compound & space group & functional & net magnetic moment [μB per atom] \\
\hline
barium iron telluride (BaFeTe$_{3}$) & #2 & r2SCAN & 0.00 \\
MoCrSi4 & Cmmm & r2SCAN & 0.00 \\
Zn$_{2}$AuSbO$_{6}$ & #14 & r2SCAN+rVV10 & 0.00 \\
zirconium molybdenum oxide (ZrMoO$_{4}$) & #2 & r2SCAN & 0.00 \\
Li$_{2}$CaCrC$_{2}$H$_{2}$ & #63 & r2SCAN & 0.01 \\
CoGaSe3 & C2/m & r2SCAN+rVV10 & 0.00 \\
strontium copper oxide (SrCu$_{3}$O$_{4}$) & #123 & r2SCAN+U & 0.00 \\
MoMn intermetallic & #227 & PBEsol & 0.00 \\